Calculated properties

## 4H-SiC [P63mc], P on Si's site next to a vacancy of Si, in its lowest form at each charge
HSE06 results
remark: not checked against measurements
lowest principal value of the elastic dipole (positive if it expands the crystal) (charge -1, Fermi level at the valence band top): -1.7 eV
middle principal value of the elastic dipole (positive if it expands the crystal) (charge -1, Fermi level at the valence band top): -0.4 eV
highest principal value of the elastic dipole (positive if it expands the crystal) (charge -1, Fermi level at the valence band top): 4.3 eV

## wurtzite GaN [P63mc], Mn on Ga's site next to interstitial Be, in its lowest form at each charge
HSE06 results
remark: not checked against measurements
lowest principal value of the elastic dipole (positive if it expands the crystal) (charge +1, Fermi level at the valence band top): 8.1 eV
middle principal value of the elastic dipole (positive if it expands the crystal) (charge +1, Fermi level at the valence band top): 10.6 eV
highest principal value of the elastic dipole (positive if it expands the crystal) (charge +1, Fermi level at the valence band top): 14.2 eV

## β-Ga2O3 [C2/m], Mg on Ga's site next to Zn on Ga's site, in its lowest form at each charge
DD-r2SCAN results
remark: the supercell may bias an open shell's anisotropy; not checked against measurements
lowest principal value of the elastic dipole (positive if it expands the crystal) (charge -1, Fermi level at the valence band top): 6.0 eV
middle principal value of the elastic dipole (positive if it expands the crystal) (charge -1, Fermi level at the valence band top): 8.5 eV
highest principal value of the elastic dipole (positive if it expands the crystal) (charge -1, Fermi level at the valence band top): 9.5 eV

## alpha-Al2O3 [R-3c, #167], pair made of Hf incorporated on the Al sublattice and a H interstitial defect (Hf_{Al}–H_{i}), most favourable atomic arrangement for each defect charge
HSE06 results
remark: the supercell may bias an open shell's anisotropy; not checked against measurements
lowest principal value of the elastic dipole (positive if it expands the crystal) (charge -1, Fermi level at the valence band top): 10.4 eV
middle principal value of the elastic dipole (positive if it expands the crystal) (charge -1, Fermi level at the valence band top): 30.2 eV
highest principal value of the elastic dipole (positive if it expands the crystal) (charge -1, Fermi level at the valence band top): 33.7 eV

## zircon-type HfSiO4, pair made of La incorporated on the Hf sublattice and a H interstitial defect (La_{Hf}–H_{i}), most favourable atomic arrangement for each defect charge
HSE06 results
remark: not checked against measurements
lowest principal value of the elastic dipole (positive if it expands the crystal) (charge 0): 24.1 eV
middle principal value of the elastic dipole (positive if it expands the crystal) (charge 0): 26.9 eV
highest principal value of the elastic dipole (positive if it expands the crystal) (charge 0): 31.8 eV

## diamond cubic Si [Fd-3m], Ga on Si's site next to S on Si's site, in its lowest form at each charge
HSE06 results
lowest principal value of the elastic dipole (positive if it expands the crystal) (charge 0): -1.0 eV
middle principal value of the elastic dipole (positive if it expands the crystal) (charge 0): 2.3 eV
highest principal value of the elastic dipole (positive if it expands the crystal) (charge 0): 2.3 eV

## diamond-cubic Ge [Fd-3m], Sn on Ge's site next to a vacancy of Ge, in its lowest form at each charge
DD-r2SCAN results
lowest principal value of the elastic dipole (positive if it expands the crystal) (charge -1, Fermi level at the valence band top): -19.3 eV
middle principal value of the elastic dipole (positive if it expands the crystal) (charge -1, Fermi level at the valence band top): -3.3 eV
highest principal value of the elastic dipole (positive if it expands the crystal) (charge -1, Fermi level at the valence band top): 2.0 eV

## α-quartz SiO2 [P3_221, #154], pair made of Mg incorporated on the Si sublattice and a K interstitial defect (Mg_{Si}–K_{i}), most favourable atomic arrangement for each defect charge
HSE06 results
remark: the supercell may bias an open shell's anisotropy; depends on the cell's size; not checked against measurements
lowest principal value of the elastic dipole (positive if it expands the crystal) (charge 0): 4.2 eV
middle principal value of the elastic dipole (positive if it expands the crystal) (charge 0): 5.5 eV
highest principal value of the elastic dipole (positive if it expands the crystal) (charge 0): 17.6 eV

## ZnO, pair made of Ag incorporated on the Zn sublattice and Si incorporated on the Zn sublattice (Ag_{Zn}–Si_{Zn}), most favourable atomic arrangement for each defect charge
DD-r2SCAN results
remark: not checked against measurements
lowest principal value of the elastic dipole (positive if it expands the crystal) (charge +2, Fermi level at the valence band top): 1.5 eV
middle principal value of the elastic dipole (positive if it expands the crystal) (charge +2, Fermi level at the valence band top): 7.3 eV
highest principal value of the elastic dipole (positive if it expands the crystal) (charge +2, Fermi level at the valence band top): 10.9 eV

## alpha-Co, Re–vacancy pair (Re_{Co}–Vac_{Co}), in the lowest-lying minimum on its diffusion path
PBEsol results
remark: a rival form or path lies close; the same calculation in RPBE missed its lab check
lowest principal value of the elastic dipole (positive if it expands the crystal): -4.2 eV
middle principal value of the elastic dipole (positive if it expands the crystal): -2.5 eV
highest principal value of the elastic dipole (positive if it expands the crystal): -1.2 eV

## monoclinic HfO2 [P2_1/c, #14], pair made of Al incorporated on the Hf sublattice and Nb incorporated on the Hf sublattice (Al_{Hf}–Nb_{Hf}), most favourable atomic arrangement for each defect charge
HSE06 results
remark: the supercell may bias an open shell's anisotropy; not checked against measurements
lowest principal value of the elastic dipole (positive if it expands the crystal) (charge -1, Fermi level at the valence band top): -20.0 eV
middle principal value of the elastic dipole (positive if it expands the crystal) (charge -1, Fermi level at the valence band top): -6.7 eV
highest principal value of the elastic dipole (positive if it expands the crystal) (charge -1, Fermi level at the valence band top): -3.1 eV

## monoclinic ZrO2 [P21/c], Cl on O's site next to interstitial F, in its lowest form at each charge
DD-r2SCAN results
remark: not checked against measurements
lowest principal value of the elastic dipole (positive if it expands the crystal) (charge +2, Fermi level at the valence band top): 8.8 eV
middle principal value of the elastic dipole (positive if it expands the crystal) (charge +2, Fermi level at the valence band top): 17.2 eV
highest principal value of the elastic dipole (positive if it expands the crystal) (charge +2, Fermi level at the valence band top): 29.1 eV

## InP, pair made of S incorporated on the P sublattice and a H interstitial defect (S_{P}–H_{i}), most favourable atomic arrangement for each defect charge
HSE06 results
lowest principal value of the elastic dipole (positive if it expands the crystal) (charge 0): 2.2 eV
middle principal value of the elastic dipole (positive if it expands the crystal) (charge 0): 2.2 eV
highest principal value of the elastic dipole (positive if it expands the crystal) (charge 0): 3.4 eV

## HfZrO4 [Pc, #7], pair made of Al incorporated on the Hf sublattice and W incorporated on the Hf sublattice (Al_{Hf}–W_{Hf}), ordered alloy, lowest-energy configuration for each charge state
HSE06 results
remark: not checked against measurements
lowest principal value of the elastic dipole (positive if it expands the crystal) (charge +1, Fermi level at the valence band top): -17.4 eV
middle principal value of the elastic dipole (positive if it expands the crystal) (charge +1, Fermi level at the valence band top): -14.4 eV
highest principal value of the elastic dipole (positive if it expands the crystal) (charge +1, Fermi level at the valence band top): 0.1 eV

## hexagonal La2O3 [P-3m1, #164], pair made of F incorporated on the O sublattice and Hf incorporated on the La sublattice (F_{O}–Hf_{La}), most favourable atomic arrangement for each defect charge
r2SCAN results
remark: the supercell may bias an open shell's anisotropy; not checked against measurements
lowest principal value of the elastic dipole (positive if it expands the crystal) (charge -1, Fermi level at the valence band top): -3.0 eV
middle principal value of the elastic dipole (positive if it expands the crystal) (charge -1, Fermi level at the valence band top): 1.9 eV
highest principal value of the elastic dipole (positive if it expands the crystal) (charge -1, Fermi level at the valence band top): 6.6 eV

## cubic diamond (C), pair made of Ge at a substitutional site and N at a substitutional site (Ge_{C}–N_{C}), most favourable atomic arrangement for each defect charge
r2SCAN results
lowest principal value of the elastic dipole (positive if it expands the crystal) (charge 0): 24.6 eV
middle principal value of the elastic dipole (positive if it expands the crystal) (charge 0): 29.2 eV
highest principal value of the elastic dipole (positive if it expands the crystal) (charge 0): 51.6 eV

## wurtzite AlN [P63mc], Mg on Al's site next to Zr on Al's site, in its lowest form at each charge
HSEsol results
remark: not checked against measurements
lowest principal value of the elastic dipole (positive if it expands the crystal) (charge +1, Fermi level at the valence band top): 15.7 eV
middle principal value of the elastic dipole (positive if it expands the crystal) (charge +1, Fermi level at the valence band top): 18.9 eV
highest principal value of the elastic dipole (positive if it expands the crystal) (charge +1, Fermi level at the valence band top): 19.0 eV

## BN [F-43m], Hf on B's site next to a vacancy of B, in the lowest form on its migration path
HSE06 results
remark: not checked against measurements
lowest principal value of the elastic dipole (positive if it expands the crystal) (charge -2, Fermi level at the valence band top): 16.7 eV
middle principal value of the elastic dipole (positive if it expands the crystal) (charge -2, Fermi level at the valence band top): 47.6 eV
highest principal value of the elastic dipole (positive if it expands the crystal) (charge -2, Fermi level at the valence band top): 59.5 eV

## rutile SnO2 [P4_2/mnm, #136], Co incorporated on the Sn sublattice (Co_{Sn}), most favourable atomic arrangement for each defect charge
DD-r2SCAN results
remark: the supercell may bias an open shell's anisotropy; not checked against measurements
lowest principal value of the elastic dipole (positive if it expands the crystal) (charge 0): -16.8 eV
middle principal value of the elastic dipole (positive if it expands the crystal) (charge 0): -15.0 eV
highest principal value of the elastic dipole (positive if it expands the crystal) (charge 0): -12.4 eV

## bixbyite Y2O3, pair made of Ge incorporated on the Y sublattice and a vacant O site (Ge_{Y}–Vac_{O}), most favourable atomic arrangement for each defect charge
HSE06 results
remark: not checked against measurements
lowest principal value of the elastic dipole (positive if it expands the crystal) (charge +3, Fermi level at the valence band top): -10.3 eV
middle principal value of the elastic dipole (positive if it expands the crystal) (charge +3, Fermi level at the valence band top): -5.8 eV
highest principal value of the elastic dipole (positive if it expands the crystal) (charge +3, Fermi level at the valence band top): -1.8 eV

## GaAs, pair made of Be incorporated on the Ga sublattice and Te incorporated on the As sublattice (Be_{Ga}–Te_{As}), most favourable atomic arrangement for each defect charge
DD-r2SCAN results
lowest principal value of the elastic dipole (positive if it expands the crystal) (charge 0): -0.1 eV
middle principal value of the elastic dipole (positive if it expands the crystal) (charge 0): -0.1 eV
highest principal value of the elastic dipole (positive if it expands the crystal) (charge 0): 0.2 eV

## MgO, pair made of Li incorporated on the Mg sublattice and Li incorporated on the Mg sublattice (Li_{Mg}–Li_{Mg}), most favourable atomic arrangement for each defect charge
HSEsol results
remark: the pair may not be bound; not checked against measurements
lowest principal value of the elastic dipole (positive if it expands the crystal) (charge -2, Fermi level at the valence band top): 2.0 eV
middle principal value of the elastic dipole (positive if it expands the crystal) (charge -2, Fermi level at the valence band top): 2.3 eV
highest principal value of the elastic dipole (positive if it expands the crystal) (charge -2, Fermi level at the valence band top): 2.3 eV

## beta-Si3N4, pair made of B incorporated on the Si sublattice and Mg incorporated on the Si sublattice (B_{Si}–Mg_{Si}), most favourable atomic arrangement for each defect charge
r2SCAN results
remark: the pair may not be bound; not checked against measurements
lowest principal value of the elastic dipole (positive if it expands the crystal) (charge -3, Fermi level at the valence band top): 1.6 eV
middle principal value of the elastic dipole (positive if it expands the crystal) (charge -3, Fermi level at the valence band top): 9.2 eV
highest principal value of the elastic dipole (positive if it expands the crystal) (charge -3, Fermi level at the valence band top): 9.7 eV

## AlAs, vanadium incorporated on the Al sublattice, most favourable atomic arrangement for each defect charge
DD-r2SCAN results
remark: not checked against measurements
lowest principal value of the elastic dipole (positive if it expands the crystal) (charge -1, Fermi level at the valence band top): 2.0 eV
middle principal value of the elastic dipole (positive if it expands the crystal) (charge -1, Fermi level at the valence band top): 2.0 eV
highest principal value of the elastic dipole (positive if it expands the crystal) (charge -1, Fermi level at the valence band top): 5.0 eV

## Si2N2O [Cmc2_1, #36], vanadium incorporated on the Si sublattice, most favourable atomic arrangement for each defect charge
DD-r2SCAN results
remark: the supercell may bias an open shell's anisotropy; not checked against measurements
lowest principal value of the elastic dipole (positive if it expands the crystal) (charge -1, Fermi level at the valence band top): 7.1 eV
middle principal value of the elastic dipole (positive if it expands the crystal) (charge -1, Fermi level at the valence band top): 11.7 eV
highest principal value of the elastic dipole (positive if it expands the crystal) (charge -1, Fermi level at the valence band top): 16.6 eV

## rhombohedral perovskite LaAlO3, Ge interstitial defect (Ge_{i}), in the lowest-lying minimum on its diffusion path
HSE06 results
remark: rough, as the host's stress is far from linear; a rival form or path lies close; not checked against measurements
lowest principal value of the elastic dipole (positive if it expands the crystal) (charge +4, Fermi level at the valence band top): 18.2 eV
middle principal value of the elastic dipole (positive if it expands the crystal) (charge +4, Fermi level at the valence band top): 21.0 eV
highest principal value of the elastic dipole (positive if it expands the crystal) (charge +4, Fermi level at the valence band top): 43.1 eV

## CuAu-I ordered InGaAs2 [P-4m2, #115], Pt interstitial defect (Pt_{i}), chemically ordered alloy, most stable configuration on the diffusion path
HSE06 results
remark: a rival form or path lies close; not checked against measurements
lowest principal value of the elastic dipole (positive if it expands the crystal) (charge 0): 5.6 eV
middle principal value of the elastic dipole (positive if it expands the crystal) (charge 0): 7.6 eV
highest principal value of the elastic dipole (positive if it expands the crystal) (charge 0): 9.5 eV

## rutile GeO2, Tc incorporated on the Ge sublattice (Tc_{Ge}), most favourable atomic arrangement for each defect charge
HSE06 results
remark: the supercell may bias an open shell's anisotropy; not checked against measurements
lowest principal value of the elastic dipole (positive if it expands the crystal) (charge +2, Fermi level at the valence band top): 3.3 eV
middle principal value of the elastic dipole (positive if it expands the crystal) (charge +2, Fermi level at the valence band top): 10.9 eV
highest principal value of the elastic dipole (positive if it expands the crystal) (charge +2, Fermi level at the valence band top): 11.2 eV

## bixbyite In2O3 [Ia-3, #206], pair made of W incorporated on the In sublattice and an O interstitial (W_{In}–O_{i}), most favourable atomic arrangement for each defect charge
HSE06 results
remark: not checked against measurements
lowest principal value of the elastic dipole (positive if it expands the crystal) (charge +1, Fermi level at the valence band top): -2.5 eV
middle principal value of the elastic dipole (positive if it expands the crystal) (charge +1, Fermi level at the valence band top): 2.9 eV
highest principal value of the elastic dipole (positive if it expands the crystal) (charge +1, Fermi level at the valence band top): 4.5 eV